First-principles data

| Crystal | Case | Functional | Remark | Average atoms-in-molecules (AIM) charge per cation in cation layer 7 [e] | Average atoms-in-molecules (AIM) charge per cation in cation layer 8 [e] |
|---|---|---|---|---|---|
| a shorted capacitor of polar (Pca21) Hf0.5Zr0.5O2 (001) between Si-ended CoSi2(001) electrodes | 8 cation planes thick, ordered alloy, fluorite-type CoSi2 strained to fit the film, abrupt single-domain model, polarization counted from cubic fluorite, with 1/2 H added for each outermost cation at its top interface, polarized toward the top interface, planes counted from the interface that the polarization points away from | r2SCAN+rVV10 | not checked against measurements; the electrode is strained by up to 5.1% | 2.66 | 2.36 |
| short-circuited RuAl(110)/wurtzite AlN(0001)/RuAl(110) capacitor | 8 cation planes thick, CsCl-type RuAl strained to fit the film, abrupt single-domain model, polarized from bottom to top, with one N vacancy in the outermost layer at the bottom interface, one per 83 Å², neutral cell, planes counted from the interface that the polarization points away from | r2SCAN+rVV10 | not checked against measurements; the electrode is strained by up to 6.2%; an electrode reconstructed | 2.39 | 2.20 |